First-principles data

LaAcNi2Sb2 in P-3m1
functional: r2SCAN
mean interband ε″ (800–2500 nm): 18

Pd2RhFe3 in Cmmm
functional: r2SCAN
mean interband ε″ (800–2500 nm): 21

Al2ZrGe2 in Cmcm
functional: r2SCAN
mean interband ε″ (800–2500 nm): 35

Ga3Zn9Mo2 in P-3m1
functional: r2SCAN
mean interband ε″ (800–2500 nm): 12

RuPd3As2 in Ibam
functional: r2SCAN
mean interband ε″ (800–2500 nm): 28

ErCdGa in P-62m
functional: r2SCAN
mean interband ε″ (800–2500 nm): 33

PdIrLa2Si4 in Amm2
functional: r2SCAN
mean interband ε″ (800–2500 nm): 25

Ru2IrGa4 in I4/mmm
functional: r2SCAN
mean interband ε″ (800–2500 nm): 21

Ga2AuSe4 in P-42m
functional: r2SCAN+rVV10
mean interband ε″ (800–2500 nm): 3.0

Sc2HfSi2 in P4/mbm
functional: r2SCAN
mean interband ε″ (800–2500 nm): 29

Pt3Ag in P4/mmm
functional: r2SCAN
mean interband ε″ (800–2500 nm): 57

Zn3SrSb3 in P63/m
functional: r2SCAN+rVV10
mean interband ε″ (800–2500 nm): 9.9